First-principles data

m-ZrO2, Ir_Zr defect, charge +1, spin 1, about C1 symmetry, nucleus: Zr with 7 O at 2.02 to 2.37 Å, 3.43 Å from the atom with the most spin by r2SCAN on HSE06 geometries (remark: not checked against measurements; the ground state is unsure) -> e²qQ/h (⁹¹Zr) -32.3 MHz